Within r2SCAN+rVV10 with HSE06 band edges, P4mm BaTiO3(100) on P4/nmm BaZrN2(001) is found to have a valence band offset (BaTiO$_3$ relative to BaZrN$_2$) of -1.12 eV and a conduction band offset (BaTiO$_3$ relative to BaZrN$_2$) of 0.183 eV.
a La$_2$TiO$_5$(100)/BiOBr(001) stack was studied in r2SCAN+rVV10 with HSE06 band edges, where its valence band offset (La$_2$TiO$_5$ relative to BiOBr) equals -0.113 eV and its conduction band offset (La$_2$TiO$_5$ relative to BiOBr) equals 2.19 eV.
Within r2SCAN+rVV10 with HSE06 band edges, a film of R-3 BaSnF6 (10-10) on Fd-3m Si (100) is found to have a valence band offset (BaSnF$_6$ relative to Si) of -6.61 eV and a conduction band offset (BaSnF$_6$ relative to Si) of 0.0284 eV.
Fm-3m GeTe(100) on Ibam Na3AgO2(110) was studied in r2SCAN+rVV10 with HSE06 band edges, where its valence band offset (GeTe relative to Na$_3$AgO$_2$) equals 1.46 eV and its conduction band offset (GeTe relative to Na$_3$AgO$_2$) equals -0.552 eV.
a BaCu$_4$S$_3$(010)/NdOCl(001) stack was studied in r2SCAN+rVV10 with HSE06 band edges (remark: 4f levels left out), where its valence band offset (BaCu$_4$S$_3$ relative to NdOCl) equals 4.53 eV and its conduction band offset (BaCu$_4$S$_3$ relative to NdOCl) equals -0.540 eV.
an OsSb$_2$(110)/MoSe$_2$(0001) stack, lattice match 2 was studied in r2SCAN+rVV10 with HSE06 band edges, where its valence band offset (OsSb$_2$ relative to MoSe$_2$) equals 0.0863 eV and its conduction band offset (OsSb$_2$ relative to MoSe$_2$) equals -0.430 eV.
a CaCrO$_4$(110)/Cu$_2$HgSiS$_4$(110) stack was studied in r2SCAN+rVV10 with HSE06 band edges, where its valence band offset (CaCrO$_4$ relative to Cu$_2$HgSiS$_4$) equals -2.53 eV and its conduction band offset (CaCrO$_4$ relative to Cu$_2$HgSiS$_4$) equals -0.614 eV.
Within r2SCAN+rVV10 with HSE06 band edges, an InSe(0001) [P6$_3$/mmc]/Al$_4$C$_3$(0001) stack is found to have a valence band offset (InSe relative to Al$_4$C$_3$) of -0.867 eV and a conduction band offset (InSe relative to Al$_4$C$_3$) of -1.89 eV.
Within r2SCAN+rVV10 with HSE06 band edges, a K$_2$HgO$_2$(001)/Si(100) stack is found to have a valence band offset (K$_2$HgO$_2$ relative to Si) of 0.0836 eV and a conduction band offset (K$_2$HgO$_2$ relative to Si) of 2.25 eV.
Within r2SCAN+rVV10 with HSE06 band edges, a SnNb$_2$O$_6$(001)/ScAlN$_2$(100) [wurtzite (11-20)] stack is found to have a valence band offset (SnNb$_2$O$_6$ relative to ScAlN$_2$) of 0.845 eV and a conduction band offset (SnNb$_2$O$_6$ relative to ScAlN$_2$) of -0.884 eV.
a cubic GeTe(111)/CaZnF$_4$(112) stack was studied in r2SCAN+rVV10 with HSE06 band edges, where its valence band offset (GeTe relative to CaZnF$_4$) equals 5.61 eV and its conduction band offset (GeTe relative to CaZnF$_4$) equals -1.93 eV.
Within r2SCAN+rVV10 with HSE06 band edges, a Ba$_4$As$_2$O(001)/NaI(100) stack is found to have a valence band offset (Ba$_4$As$_2$O relative to NaI) of 1.27 eV and a conduction band offset (Ba$_4$As$_2$O relative to NaI) of -2.06 eV.
Within r2SCAN+rVV10 with HSE06 band edges, I-42m Ag2ZnSnS4(103) on I41/amd HfSiO4(101) is found to have a valence band offset (Ag$_2$ZnSnS$_4$ relative to HfSiO$_4$) of 2.80 eV and a conduction band offset (Ag$_2$ZnSnS$_4$ relative to HfSiO$_4$) of -3.16 eV.
a CaS(100)/CuInSe$_2$(101) stack, lattice match 2 was studied in r2SCAN+rVV10 with HSE06 band edges, where its valence band offset (CaS relative to CuInSe$_2$) equals -0.647 eV and its conduction band offset (CaS relative to CuInSe$_2$) equals 2.01 eV.
Within r2SCAN+rVV10 with HSE06 band edges, a TiPtGe(110)/BaZrO$_3$(110) stack is found to have a valence band offset (TiPtGe relative to BaZrO$_3$) of 3.33 eV and a conduction band offset (TiPtGe relative to BaZrO$_3$) of 0.158 eV.
a BP(111)B/InN(11$\bar{2}$0) stack was studied in r2SCAN+rVV10 with HSE06 band edges, where its valence band offset (BP relative to InN) equals 0.551 eV and its conduction band offset (BP relative to InN) equals 1.82 eV.
Within r2SCAN+rVV10 with HSE06 band edges, R3m InSe(0001) on I4/mmm Bi2O2Te(101) is found to have a valence band offset (InSe relative to Bi$_2$O$_2$Te) of -1.31 eV and a conduction band offset (InSe relative to Bi$_2$O$_2$Te) of -0.384 eV.
Within r2SCAN+rVV10 with HSE06 band edges, R-3m GeSb2Te4(0001) on Pnma YScO3(110) is found to have a valence band offset (GeSb$_2$Te$_4$ relative to YScO$_3$) of 1.72 eV and a conduction band offset (GeSb$_2$Te$_4$ relative to YScO$_3$) of -4.36 eV.
Within r2SCAN+rVV10 with HSE06 band edges, a cubic CdS(110)/Rb$_2$O(110) stack, lattice match 3 is found to have a valence band offset (CdS relative to Rb$_2$O) of -1.41 eV and a conduction band offset (CdS relative to Rb$_2$O) of -2.05 eV.
a GaAs(110)/TiNiSn(110) stack was studied in r2SCAN+rVV10 with HSE06 band edges, where its valence band offset (GaAs relative to TiNiSn) equals -0.373 eV and its conduction band offset (GaAs relative to TiNiSn) equals 0.337 eV.
F-43m CdSe(110) on Pn-3m Cu2O(110) was studied in r2SCAN+rVV10 with HSE06 band edges, where its valence band offset (CdSe relative to Cu$_2$O) equals -0.378 eV and its conduction band offset (CdSe relative to Cu$_2$O) equals -0.940 eV.
Within r2SCAN+rVV10 with HSE06 band edges, a Zn$_2$SiO$_4$(21$\bar{3}$1)/SiO$_2$(101) [I$\bar{4}$2d] stack is found to have a valence band offset (Zn$_2$SiO$_4$ relative to SiO$_2$) of 1.30 eV and a conduction band offset (Zn$_2$SiO$_4$ relative to SiO$_2$) of -1.67 eV.
Within r2SCAN+rVV10 with HSE06 band edges, a ZnGeN$_2$(010)/CdP$_2$(110) stack, lattice match 3 is found to have a valence band offset (ZnGeN$_2$ relative to CdP$_2$) of -0.757 eV and a conduction band offset (ZnGeN$_2$ relative to CdP$_2$) of 0.390 eV.
Within r2SCAN+rVV10 with HSE06 band edges, a Li$_3$TaO$_4$(001)/monoclinic Ga$_2$O$_3$(100) stack is found to have a valence band offset (Li$_3$TaO$_4$ relative to Ga$_2$O$_3$) of -0.0349 eV and a conduction band offset (Li$_3$TaO$_4$ relative to Ga$_2$O$_3$) of 1.95 eV.
F-43m ErAuSn(110) on Fd-3m Si(110) was studied in r2SCAN+rVV10 with HSE06 band edges (remark: 4f levels left out), where its valence band offset (ErAuSn relative to Si) equals 0.469 eV and its conduction band offset (ErAuSn relative to Si) equals -0.620 eV.
F-43m CdS(110) on R-3m RbLaS2(10-14) was studied in r2SCAN+rVV10 with HSE06 band edges, where its valence band offset (CdS relative to RbLaS$_2$) equals 0.336 eV and its conduction band offset (CdS relative to RbLaS$_2$) equals -0.982 eV.
an orthorhombic SrZrO$_3$(010)/ZnRh$_2$O$_4$(100) stack was studied in r2SCAN+rVV10 with HSE06 band edges, where its valence band offset (SrZrO$_3$ relative to ZnRh$_2$O$_4$) equals -0.316 eV and its conduction band offset (SrZrO$_3$ relative to ZnRh$_2$O$_4$) equals 2.05 eV.
Within r2SCAN+rVV10 with HSE06 band edges, an Ag$_2$SeO$_4$(001)/PtS$_2$(0001) stack is found to have a valence band offset (Ag$_2$SeO$_4$ relative to PtS$_2$) of -0.317 eV and a conduction band offset (Ag$_2$SeO$_4$ relative to PtS$_2$) of 0.517 eV.
a ZnAl$_2$S$_4$(110)/zinc-blende BN(110) stack was studied in r2SCAN+rVV10 with HSE06 band edges, where its valence band offset (ZnAl$_2$S$_4$ relative to BN) equals 0.556 eV and its conduction band offset (ZnAl$_2$S$_4$ relative to BN) equals -1.82 eV.
Within r2SCAN+rVV10 with HSE06 band edges, a ZnF$_2$(100)/Si(100) stack, lattice match 3 is found to have a valence band offset (ZnF$_2$ relative to Si) of -5.16 eV and a conduction band offset (ZnF$_2$ relative to Si) of -0.118 eV.
Within r2SCAN+rVV10 with HSE06 band edges, a NaMgF$_3$(001)/Rh$_2$O$_3$(010) stack, lattice match 3 is found to have a valence band offset (NaMgF$_3$ relative to Rh$_2$O$_3$) of -4.44 eV and a conduction band offset (NaMgF$_3$ relative to Rh$_2$O$_3$) of 2.60 eV.
an InP(110)/BaTe(100) stack was studied in r2SCAN+rVV10 with HSE06 band edges, where its valence band offset (InP relative to BaTe) equals -0.0648 eV and its conduction band offset (InP relative to BaTe) equals -0.727 eV.